DFT results

We ran r2SCAN on the (001) NiPd$_{2}$Zn$_{3}$ surface in P4/mmm (Pd-terminated, with Zn and Pd beneath) and found that its E$_{vac}$ − E$_{F}$ is 4.8 eV.
When a random substitutional alloy of Nb$_{3}$Sn$_{0.25}$Rh$_{0.75}$ in Pm$\bar{3}$n is calculated with r2SCAN, the ⟨d$_{NN}$(Nb–Sn)⟩ is 2.94 angstrom and the ⟨d$_{NN}$(Nb–Rh)⟩ is 2.89 angstrom.
We ran r2SCAN on the (100) Ba$_{2}$IrO$_{5}$ surface in Pnma (terminated by Ba (out of BaIr), with 2 O, O, Ir (out of BaIr) and BaO beneath, from the bulk band edges) and found that its EA is 3.7 eV.
We ran HSE06 on the (010) Sr$_{3}$Pt$_{2}$O$_{6}$ surface in C2/c (Sr$_{2}$O$_{2}$-terminated, with Sr beneath, from the bulk band edges) and found that its EA is 0.5 eV.
When Y$_\text{Th}$ in ThOSe in P4/nmm (in the growth that favours it most) is calculated with r²SCAN with HSE06 band edges, the defect formation energy at the valence band maximum (q = 0) is 0.73 eV and the defect formation energy at the valence band maximum (q = -1) is 0.74 eV.
When Vac$_\text{Be}$ in chalcopyrite BeGeAs$_{2}$ is calculated with r²SCAN with HSE06 band edges (remark: further charges may be stable), the ZPL energy for electron capture by the -1 charge state is 0.70 eV, the lattice reorganization energy λ (e⁻ capture, initial q = -1) is 0.19 eV, the average vibrational quantum for electron capture by a centre of charge -1 is 34 meV, the lower bound on the HR factor for electron capture at charge -1 is 5.5, the classical activation energy for non-radiative electron capture by a centre of charge -1 is 0.35 eV and the vertical emission energy for radiative electron capture by the -1 state is 0.52 eV.
We ran r²SCAN+rVV10 with HSE06 band edges on Si on Ga's site in GaAl2Sb3 in Cc (in the growth that favours it most) and found that its formation energy for E$_{F}$ in the middle of the band gap is 0.95 eV.
When the (010) surface of CoGaAl2 in Cmcm (ending in Ga over 2 Al) is calculated with r2SCAN, the isotropic part of the surface stress tensor (positive for tension) is 3.0 N/m.
We ran HSE06 on the (10-1) surface of Ba2P6O17 in P21 (ending in O (out of BaO) over half a plane of O, half a plane of O, P, O, Ba (out of BaO) and O, from the bulk band edges) and found that its EA is 2.6 eV.
We ran r²SCAN with HSE06 band edges on Vac$_\text{P}$ in Ga$_{4}$As$_{3}$P in P$\bar{4}$3m (in the growth that favours it most) (remark: further charges may be stable) and found that its defect formation energy at the valence band maximum (q = +3) is 2.05 eV, its defect formation energy at the valence band maximum (q = +2) is 2.29 eV, its defect formation energy at the valence band maximum (q = +1) is 2.21 eV, its defect formation energy at the valence band maximum (q = 0) is 3.05 eV, its defect formation energy at the valence band maximum (q = -1) is 3.67 eV and its defect formation energy at the valence band maximum (q = -2) is 5.19 eV.
We ran HSE06 on the (100) GaAlO$_{3}$ surface in Pna2$_{1}$ (terminated by 3 O, with 2 O beneath, from the bulk band edges) and found that its IP is 8.6 eV.
We ran r²SCAN with HSE06 band edges on Cl on O's site in Zr3GeO8 in I-42m (site 8i at 0.21 0.21 0.41, in the growth that favours it most) (remark: further charges may be stable) and found that its formation energy for E$_{F}$ in the middle of the band gap is 1.93 eV.
When Li$_\text{i}$ in pyrite-type SnO$_{2}$ is calculated with r²SCAN with HSE06 band edges, the charge-state transition level (+/0) referenced to the VBM is 2.56 eV and the charge-state transition level (+/0) under the CBM is 0.01 eV.
When the (001) Ti$_{4}$NiPd surface in P4/mmm (Pd-terminated, with Ti beneath) is calculated with r2SCAN, the E$_{vac}$ − E$_{F}$ is 4.7 eV.
When Pt$_\text{Mg}$ in Mg$_{2}$Pt$_{3}$O$_{8}$ in C2/m is calculated with HSE06, the charge-state transition level (+/0) referenced to the VBM is 1.20 eV, the charge-state transition level (+/0) under the CBM is 1.84 eV, the charge-state transition level (0/2−) referenced to the VBM is 2.46 eV, the charge-state transition level (0/2−) under the CBM is 0.59 eV, the charge-state transition level (2−/3−) referenced to the VBM is 2.74 eV and the charge-state transition level (2−/3−) under the CBM is 0.30 eV.
We ran r²SCAN with HSE06 band edges on As$_\text{S}$ in BiRhS in P2$_{1}$3 and found that its charge-state transition level (0/−) referenced to the VBM is 0.01 eV and its charge-state transition level (0/−) under the CBM is 0.93 eV.